gaseous Ta(NMe2)3⁺, doublet, cation of: tris(dimethylamido)tantalum by ωB97X-D3(BJ) => q_Hirshfeld(Ta) 0.69 e, charge per NMe2 ligand (Hirshfeld) 0.10 e, Hirshfeld N_α − N_β for the Ta atom 0.96, Hirshfeld spin population on each NMe2 ligand 0.01
bare Ru(0001), reaction FC6H4NH2 → C6H5FN* + H* (by N-H scission), 1.01 nm² cell, gas at 10 Pa by transition-state theory on r2SCAN+rVV10 (remark: this method missed its lab check on sticking probabilities; with estimated vibrations) => log10 of the pre-exponential factor for the reaction from the adsorbed state in s⁻¹ at 250 °C 13.3, log10(k/s⁻¹) from the adsorbed state at 250 °C 5.5
elementary step SiHN(CH₃)₂* + * → N(CH₃)₂* + SiH* on Si-terminated TaSi₂(101̄2) by harmonic transition-state theory on r2SCAN+rVV10//rev-vdW-DF2 (remark: the same calculation in rev-vdW-DF2 missed its lab check on barriers) => log10(k_1/s⁻¹), forward step, T = 200 °C 9.8, log10(k_1/s⁻¹), forward step, T = 300 °C 10.4, log10(k_1/s⁻¹), forward step, T = 400 °C 10.8, log10(k_rev/s⁻¹) at 300 °C, per site at unit coverages 7.2
ferroelectric o-phase (Pca21) Hf₀.₅Zr₀.₅O₂ (111) layer between two grounded Ru (0001) contacts, 6 cation planes thick, ordered alloy, hcp Ru strained to fit the film, abrupt single-domain model, polarization counted from cubic fluorite, polarized from bottom to top, with one added H atom just under cation plane 2 from the bottom (by its place in the cubic fluorite), one per 45 Å², neutral cell, planes counted from the interface that the polarization points away from by r2SCAN+rVV10 (remark: not checked against measurements) => mean cation Bader charge q_Bader in cation plane 1 2.53 e, mean cation Bader charge q_Bader in cation plane 2 2.67 e, mean cation Bader charge q_Bader in cation plane 3 2.67 e, mean cation Bader charge q_Bader in cation plane 4 2.67 e, mean cation Bader charge q_Bader in cation plane 5 2.67 e, mean cation Bader charge q_Bader in cation plane 6 2.51 e
hydroxylated m-HfO₂(1̄11) with 2.3 terminal and 2.3 bridging OH groups per nm², band of the O-H stretch of OH bonded to two Hf (one mode per cell) at the reacting site after the step OH* + CF3COOH → O2CCF3* + H2O, 1.3 nm² cell by PBEsol (remark: such values missed their lab check in r2SCAN+rVV10; the product may have lower forms) => harmonic vibrational wavenumber ν̃ 3697 1/cm
aqueous-phase [Ga(C₄H₅NO₄)(H₂O)₃]+, octahedral, singlet, ligand bound by 1 amine N and 2 carboxyl O; ligand, in any protonation state: L-aspartate by B3LYP-D4/C-PCM with 12 explicit outer waters => average bond distance between Ga and the carboxyl O of the ligand 1.994 Å, avg. d(Ga–N_amine) 2.041 Å, average Ga–O distance to the coordinated water molecules 2.012 Å, H-bond count with outer waters (solute as donor) 8, no. of H-bonds accepted from outer H₂O 4
gaseous Mo(C4H6)⁻, sextet, anion of: (butadiene)molybdenum by r2SCAN-D4//ωB97X-D3(BJ) (remark: a ground state's spin is unsure) => quartet-state electronic energy with respect to the sextet state 0.01 eV
the aqueous equilibrium [Cu(H2O)6]²⁺ + CH4N2O ⇌ [Cu(CH4N2O)(H2O)5]²⁺ + H2O, ligand, in any protonation state: urea by ωB97M-V/SMD//B3LYP-D4 with 12 explicit outer waters (remark: this method missed its lab check; the method's mean absolute error on like measurements is 1.8 log units) => base-10 logarithm of the binding constant K at 25 °C 0.8, standard reaction Gibbs energy at 25 °C -4.3 kJ mol⁻¹
clean (111) surface of copper, reaction Si(nBu)(OH)3 → Si(nBu)(OH)2* + OH* (Si(nBu)(OH)3 = butyltrihydroxysilane), 0.88 nm² cell, gas at 10 Pa by transition-state theory on r2SCAN+rVV10 (remark: this method missed its lab check on sticking probabilities; crowded by its periodic images; with estimated vibrations) => log10 of the pre-exponential factor for the reaction from the adsorbed state in s⁻¹ at 250 °C 12.4, log10(k/s⁻¹) from the adsorbed state at 250 °C 1.2
reaction AlH(CH₃)Br* → AlHBr* + CH₃* on Al-terminated γ-TiAl(110) by harmonic transition-state theory on r2SCAN+rVV10//rev-vdW-DF2 (remark: the same calculation in rev-vdW-DF2 missed its lab check on barriers; the slab's lower magnetic state isn't used) => log10(k_1/s⁻¹), forward step, T = 200 °C 8.0, log10(k_1/s⁻¹), forward step, T = 300 °C 8.8, log10(k_1/s⁻¹), forward step, T = 400 °C 9.3, log10(k_rev/s⁻¹) at 300 °C, per site at unit coverages 12.0, log₁₀ of the surface reaction probability per collision from the gas phase at 300 °C 0.0
surface reaction NH* + O* → OH* + N* on the Si-terminated Mo₃Si(110) surface by harmonic transition-state theory on optB88-vdW//rev-vdW-DF2 (remark: the same calculation in rev-vdW-DF2 missed its lab check on barriers) => 200 °C forward rate constant per site at unit coverages, log10(k/s⁻¹) 6.1, 300 °C forward rate constant per site at unit coverages, log10(k/s⁻¹) 7.3, 400 °C forward rate constant per site at unit coverages, log10(k/s⁻¹) 8.2, log10(k_rev/s⁻¹) at 300 °C, per site at unit coverages 12.4
amorphous InGaZnO₄ with a low mass density of 5.53 g cm⁻³, O atom (bonded to 1 In, 1 Ga and 1 Zn; 3.57 Å from the defect) at interstitial H (charge -1; as H on metal; nearest metals Zn at 1.7 Å, Zn at 1.7 Å, Ga at 3.3 Å, Zn at 3.5 Å and In at 3.7 Å) by HSE06 on r2SCAN geometries (remark: such values missed their lab check; a learned potential made the glass; usually not the lowest form at this charge) => ¹⁷O quadrupole coupling constant (C_Q) 5.74 MHz
isolated system of one neutral antimony atom and one neutral xenon atom, lowest electronic state found, classical scattering by the repulsive part of the potential, by centre-of-mass energy by scalar-relativistic LDA (remark: not checked against measurements) => σ_m at 100 eV 6.14 Å², σ_m at 300 eV 3.83 Å², σ_m at 1000 eV 2.14 Å², σ_m at 3000 eV 1.14 Å²
isolated system of one neutral ruthenium atom and one neutral lead atom, lowest electronic state found, head-on collision, by centre-of-mass energy by scalar-relativistic LDA (remark: not checked against measurements) => closest-approach distance at 300 eV 0.997 Å, closest-approach distance at 1000 eV 0.749 Å, closest-approach distance at 3000 eV 0.550 Å
hydroxylated β-Ga₂O₃(010) with 5.8 terminal and 5.8 bridging OH/nm², reaction O-H* + InMe2(dmp) → O-InMe(dmp)* + CH4 (first ligand exchange; dmp = 3-dimethylaminopropyl), 1.37 nm² cell by transition-state theory on HSE06-D3(BJ)//r2SCAN+rVV10 (remark: r2SCAN+rVV10 missed its lab check on barriers; a higher saddle may lie on the way; a lower path may exist) => log10 of the rate constant in s⁻¹ from the adsorbed state at 100 °C 3.1, log10 of the rate constant in s⁻¹ from the adsorbed state at 200 °C 5.0, log10 of the rate constant in s⁻¹ from the adsorbed state at 300 °C 6.2, log10 of the rate constant in s⁻¹ from the adsorbed state at 400 °C 7.1
amorphous indium gallium zinc oxide with an atomic ratio of In:Ga:Zn = 1:3:2, Ga atom (neighbours O at 1.84, 1.84 and 1.84 Å; H at 1.64 Å; nearest metal Zn at 2.97 Å; 1.64 Å from the defect) at an O vacancy holding two H (charge 0; as two H on metals; the missing O was bonded to 2 In, 1 Ga and 1 Zn; nearest metals In at 1.6 Å, Ga at 1.8 Å, Zn at 2.7 Å, In at 3.3 Å and Ga at 3.8 Å) by HSE06 ΔSCF on r2SCAN geometries (remark: not checked against measurements; a learned potential made the glass; the structure isn't a minimum in HSE06; includes a lasting rearrangement of the glass) => ΔBE(Ga 2p) relative to the Ga mean in the defect-free film -0.14 eV